DFT results

compound  space group  system  theory  remark  result
SiHI2 adsorbed on Si-terminated MnP-type RhSi(011) (axes b < a < c) precovered with 4.4 CH2CHCH2 per nm²  -  1.58 nm² of surface per periodic cell  optB88-vdW//rev-vdW-DF2  the same calculation in rev-vdW-DF2 missed its lab check on clean surfaces; the layer rearranges into a higher form than its reference, and a lower one may exist; an adsorbed state may be short-lived  adsorption energy difference from the bare surface (positive if weaker) 1.03 eV
monoclinic ZrO$_{2}$  -  La-on-Zr substitution adjacent to a Ta-on-Zr substitution, charge +1, spin 1/2, about C1 symmetry, nucleus: La with 7 O at 2.24 to 2.46 Å, part of the defect, 4.42 Å from the atom with the most spin  DD-PBE0 on HSE06 geometries  hardly checked against measurements for such a metal; a lower, rearranged state exists; the isotropic part lacks core polarization  isotropic part of the ¹³⁹La hyperfine tensor 83.7 MHz; lanthanum-139 axial hyperfine parameter b (with A∥ = a + 2b) 29.2 MHz
4H-SiC(0001) passivated with one OH group per surface silicon  -  band of the rock of CH3 bonded to Si (mixed with the antisymmetric Si-C stretch of CH3 bonded to Si; Si-C stretch of CH3 bonded to Si; the 3rd highest in wavenumber of 3 such; 2 modes per cell) at the reacting site after the step O-H* + SiMe3(NMe2) → O-SiMe3* + HNMe2, cell covering 1.0 square nanometres  r2SCAN+rVV10  an idealized termination; the product may have lower forms  proportion of the band due to the named motion 56 %
clean Mo(110)  -  O atom (bonded to H and Si, and to Mo of the surface) of intact adsorbed SiMe3(OH), at a coverage of 0.89/nm²  r2SCAN ΔSCF on r2SCAN+rVV10 geometries  not checked against measurements  core-level O 1s binding-energy shift (relative to O bonded to H and Si in gaseous SiMe3(OH), after adding the adsorbate-free surface's work function) -0.72 eV; initial-state part of the O 1s shift (relative to O bonded to H and Si in gaseous SiMe3(OH), after adding the adsorbate-free surface's work function) 2.39 eV; final-state (screening) part of the O 1s shift (relative to O bonded to H and Si in gaseous SiMe3(OH), after adding the adsorbate-free surface's work function) -3.11 eV
CH$_{2}$CH* → CH$_{2}$* + CH* on Ir(100)  -  -  rev-vdW-DF2  -  breaking C–C bond length in the transition state 1.91 angstrom; abs(ν$_{imag}$) at the TS, rigid slab 379 1/cm; total net Bader charge of the adsorbed species in the TS geometry -0.34 e; ΔE$_{ZPE}$‡ for the forward reaction 0.02 eV
zero-bias junction of w-Al$_{0.67}$Sc$_{0.33}$N(0001) with Ti-terminated TiN(111) on both sides  -  8 cation planes thick, ordered alloy with zigzag chains of the rarer cation, rock-salt TiN strained to fit the film, single domain, with 1/3 O added for each outermost cation at its top interface, polarized away from the top interface  r2SCAN+rVV10  not checked against measurements; the electrode is strained by up to 5.6%; an interface reacted; sensitive to spin; carriers spilled into the film in r2SCAN+rVV10, so barriers and fields reflect a pinned band edge, not the interface  out-of-plane E-field in the film (negative if depolarizing) 11.5 MV/cm
HfZrO4  Pc  Y on Hf's site, polar orthorhombic phase, Hf and Zr in alternate (001) planes, charge 0, spin 1/2, about C1 symmetry, nucleus: Hf with 7 O at 2.09 to 2.21 Å, 2.13 Å from the atom with the most spin  DD-PBE0 on HSE06 geometries  a lower, rearranged state exists; the defect's images may have set the spin's place; the isotropic part lacks core polarization  isotropic hyperfine coupling constant of ¹⁷⁷Hf -16.5 MHz; dipolar ¹⁷⁷Hf hyperfine coupling constant T (A∥ = a$_{iso}$ + 2T) -0.53 MHz
amorphous SrTiO3  -  reaction Sr-O + NH3 → Sr-NH2 + H-O of one molecule with one Sr-O bond, at one 2.54 Å bond picked for a low transition state, with the attacked Sr bonded to 6 O, and the leaving O to 1 Ti and 3 Sr at angles of 98°, 109° and 133° to the bond  PBE0-D3(BJ) on r2SCAN+rVV10 geometries  a learned potential made the glass  calculated gamma-point energy gap of the simulation cell before exposure to the molecule 5.65 eV; calculated E$_{g}$ (supercell, Γ, pre-reaction complex) 5.52 eV
amorphous In-Ga-Zn-O (In:Ga:Zn = 3:1:1)  -  O atom (bonded to 1 In, 1 Ga and 1 Zn; 3.45 Å from the defect) at interstitial H (charge -1; as H on metal; nearest metals Zn at 1.6 Å, In at 2.0 Å, In at 2.7 Å, Ga at 3.1 Å and In at 3.4 Å)  HSE06 on r2SCAN geometries  such values missed their lab check; a learned potential made the glass; usually not the lowest form at this charge  nuclear quadrupole coupling constant C_Q of ¹⁷O 5.56 MHz
polar orthorhombic (Pca21) Hf$_{0.5}$Zr$_{0.5}$O$_{2}$ with Y on 9.38% of the cation sites and V on 9.38% of the cation sites  -  σ = 0, Hf$_{13}$Zr$_{13}$Y$_{3}$V$_{3}$O$_{64}$ SQS (one configuration), monodomain, direction 1 = longest axis, direction 3 = +P defined from the fluorite structure  GGA-PBEsol  not checked against measurements; the polar phase is strongly distorted  elastic constant C$_{44}$ 50 GPa; elastic constant C$_{55}$ 16 GPa; elastic constant C$_{66}$ 61 GPa
α-Al$_{2}$O$_{3}$  -  C-on-O substitution adjacent to a F-on-O substitution, lowest-energy configuration for each charge state  r²SCAN  the spin is unsure; its two charges lie on unlike sites or axes; not checked against measurements  (1+/0) CTL above the VBM 2.32 eV; pressure coefficient of ε(+1/0) − E$_{V}$ 4 meV/GPa; pressure coefficient of E$_{C}$ − ε(+1/0) 46 meV/GPa
wurtzite ZnO  P63mc  Cu on Zn's site next to S on O's site, charge 0, spin 1/2, about Cs symmetry, nucleus: Cu with 3 O at 1.91 to 2.12 Å and 1 S at 2.22 Å, part of the defect and with the most spin  r2SCAN on HSE06 geometries  -  site spin magnetisation (Voronoi-cell integration) 0.593 electrons
hexagonal BN  -  Be-on-B substitution adjacent to a C-on-B substitution, at the measured lattice, charge -1, spin 1/2, about Cs symmetry, nucleus: C with 3 N at 1.36 to 1.42 Å, part of the defect and with the most spin  r2SCAN on HSE06 geometries  -  site spin magnetisation (Voronoi-cell integration) 0.508 electrons
near-interface trivalent silicon (two Si back bonds, one O back bond), HfO$_{2}$ on Si(001)  -  0.6 Å into the Si from interface 2, the lower (001) face of Si against HfO2, total charge -1, reaction: Si-H → bare Si + H in a nearby bond  r²SCAN  one path at one site in one model; a carrier stays in the bands, so the reacting atoms have another charge; the same calculation in HSE06 missed its lab check  energy barrier from the initial state to the transition state 2.58 eV; reverse reaction barrier 0.49 eV; E$_{FS}$ − E$_{IS}$ 2.09 eV
PH$_{3}$ adsorbed on Ge(111)-(1×1)-H with monolayer H termination of the top Ge atoms  -  non-dissociative adsorption, θ = 0.80 nm⁻²  ωB97M-V//r2SCAN+rVV10  not checked against measurements  E$_{ads}$ (negative for stable adsorption) -0.17 eV
bare β-Ga2O3(010)  -  C atom (in C4H10Ga; bonded to 2 H, C and Ga; C-C 1.53 Å, C-Ga 1.98 Å) of reacted GaEt3 (split into C4H10Ga (on O) and C2H5 (on Ga)), coverage 0.73 per nm²  r2SCAN ΔSCF on r2SCAN+rVV10 geometries  its lab check passed, but had no case like this; the surface is metastable, as it has a lower form; other products may be lower  C 1s BE (vs. E$_{vac}$ of the adsorbate-free surface, one-point calibration to experiment) 290.18 eV
bromine replacing one molybdenum atom 2.3 Å below the tetragonal MoSi$_{2}$(110) surface terminated by molybdenum and silicon  -  Br displaced from the lattice site after relaxation  r2SCAN+rVV10 on rescaled rev-vdW-DF2 geometries  the same calculation in rev-vdW-DF2 missed its lab check on pure metals; a host atom moved far off its site; metastable, as a structure with a displaced host atom lies over 1 eV lower  incorporation energy of Br in place of Mo (Br supplied by gaseous HBr minus ½ H$_{2}$, displaced atom going to crystalline Mo) 5.96 eV; E$_{segr}$ from a like site at 4.6 Å depth to this site (negative if exothermic) -2.22 eV
Si–Ge bond cleavage in Si(OH)F$_{2}$-GeH$_{3}$ (a cluster model of SiGe) by F⁻ in aqueous solution  -  1 M etchant, 3 more waters treated explicitly, associative channel  LC-ωPBE-D3(BJ)/SMD//B3LYP-D4  this method missed its lab check; the change with temperature is unreliable; ωB97M-V's barriers for Ge and SiGe are far above those from measured etch rates  log10 of the pseudo-first-order Eyring rate constant per bond in s⁻¹ at 80 °C and 1 mol/L etchant 0.7
TiAl$_{3}$  I4/mmm  Re-on-Al substitution, most stable of the symmetry-inequivalent sites  r²SCAN  not checked against measurements  heat of solution of rhenium (references: bulk Re and bulk Al) 0.90 eV
amorphous InGaO_x (In/Ga = 2/1)  -  Ga atom (bonded to 5 O; 3.99 Å from the defect) at an O vacancy (charge 0; the missing O was bonded to 3 In and 1 Ga; nearest metals In at 2.0 Å, In at 2.1 Å, In at 2.1 Å, Ga at 2.3 Å and Ga at 4.0 Å)  r²SCAN  such values missed their lab check; a learned potential made the glass; it may ionize in a larger cell  C_Q(⁷¹Ga) -12.1 MHz; EFG asymmetry parameter η 0.84
HCO(a) → CH(a) + O(a) on RuAl(110)-Al/Ru  -  -  optB88-vdW//rev-vdW-DF2  the same calculation in rev-vdW-DF2 missed its lab check  barrier height from the adsorbed reactant to the transition state 0.49 eV
chlorinated rutile TiO2(110), with 2.6 terminal Cl and 2.6 bridging Cl per nm²  -  surface Ti atom (bonded to 5 O and Cl; 2.7 Å below the adsorbate-free surface's top heavy atom) beside reacted F2 (split into 2 × F (on Ti)), at a coverage of 0.87/nm²  r2SCAN on r2SCAN+rVV10 geometries  other products may be lower  atoms-in-molecules (AIM) charge on Ti in the ground state 2.29 e
α-cristobalite SiO2(101) with 4.9 single silanols per nm²  -  reaction O-InMe2* + OH → O-InMe(OH)* + Me (ligand's substitution by a radical; following O-H* + InMe3 → O-InMe2* + CH4; the grafted In is bonded to one O and one OH of the surface), 1.63 nm² cell  rev-vdW-DF2//r2SCAN+rVV10  not checked against measurements; an electron probably moves, or a bond changes, on adsorption; the surface has already gained unpaired spins  E(pre-reaction complex) − E(surface) − E(gas-phase reactant) -1.60 eV
amorphous GaZnO_x (Ga/Zn = 1/2)  -  O atom (bonded to 1 Ga and 3 Zn at 1.84 to 2.34 Å), quenched, defect-free, sample ID 4  HSE06 on r2SCAN geometries  such values missed their lab check; a learned potential made the glass  nuclear quadrupole coupling constant C_Q of ¹⁷O -2.88 MHz